Computed values

| compound | symmetry | system | functional | remark | result | experiment |
|---|---|---|---|---|---|---|
| Bi2SeTe2 | R3m | two-dimensional crystal, 3-layer slab | rev-vdW-DF2 | - | theoretical smallest direct gap 0.258 eV | bulk Bi2SeTe2 (R-3m): band gap 0.3 eV |
| TaHfSi | Ima2 | - | DFT (PBE) | - | density of states within about 0.2 eV of the Fermi level 0.514 states/eV per atom | - |
| ordered Hf0.5Zr0.5N | P-6m2 | point defect P_N, substituted fraction x = 1/18 | vdW-DF | doubtful: it includes the strain energy of another functional's geometry | substitution energy 3.53 eV | - |
| AlGa2P3(010) | Imm2 | slab thickness = 11.7 Å | HSE06@PBE | - | electron affinity 4.08 eV | - |
| ordered Ga0.8Al0.2As | Cm | - | AM05 | - | theoretical smallest direct gap 0.481 eV | Ga0.8Al0.2As (alloy, F-43m): band gap 1.7 eV (film, host layers of quantum well solar cell) |
| TaTiN2(10-10) | P-3m1 | slab thickness = 10.2 Å | DFT (PBEsol) | doubtful: it includes the strain energy of another functional's geometry | surface energy 2.12 J/m2 | - |
| VTiSi4(001) | P2/c | slab thickness = 6.1 Å | r²SCAN+rVV10 | - | density of states within about 0.2 eV of the Fermi level 0.502 states/eV per atom; spin polarisation near the Fermi level 20.91 %; largest spin moment on one atom 1.579 μB | - |
| Nb5Te4(001) | I4/m | slab thickness = 3.6 Å | DFT (PBEsol) | - | density of states within about 0.2 eV of the Fermi level 0.765 states/eV per atom | - |
| MnP-type NiSi | Pnma | (100) surface, 10.2 Å film | DFT (PBE) | - | work function 4.74 eV | NiSi (Pnma): work function 4.84 eV (approximate value) |
| ordered Si0.375Ge0.625 | P-43m | - | DFT (PBE) | - | lattice constant a 5.648 Å | - |
| LaRu2As2 | I4/mmm | (100) surface, 8.4 Å film | DFT (PBE) | - | density of states within about 0.2 eV of the Fermi level 0.706 states/eV per atom | - |
| Mg2LaTaO6 | R-3 | - | DFT (PBEsol) | - | bulk modulus 157 GPa | - |